Simulation summary

| crystal | space group | case | method | theoretical band gap [eV] |
|---|---|---|---|---|
| As3In4N | No. 156 | at 4.5 gigapascals | HISS | 0.00 |
| MoZn3 intermetallic | No. 25 | with the lattice vectors of MoPd3 | HSE06 | 0.00 |